Q: What does r²SCAN ΔSCF give for the vacancy–vacancy complex (Vac_O–Vac_O) in bromellite (beryllium oxide) (charge +2, atom: Be with 3 O at 1.59 to 2.06 Å and 1 Be at 2.25 Å, 1.4 Å from the defect) (remark: such values missed their lab check, which had only other elements; functionals differ on Be's initial-state shifts)?
A: The initial-state contribution to the Be 1s core-level shift relative to the perfect crystal is 1.62 eV and the screening contribution to the Be 1s binding-energy shift with respect to the pristine crystal is -0.77 eV.

Q: What does r²SCAN ΔSCF give for the Be–Hf complex (Be_Al–Hf_Al) in aluminum nitride (AlN) (charge 0, atom: Be with 4 N at 1.79 to 1.91 Å, part of the defect) (remark: such values missed their lab check, which had only other elements; functionals differ on Be's initial-state shifts)?
A: The initial-state Be 1s binding-energy shift with respect to the Be_Al defect with charge -1 is 0.62 eV and the final-state contribution to the Be 1s core-level shift relative to Be on the Al site in charge state -1 is 0.01 eV.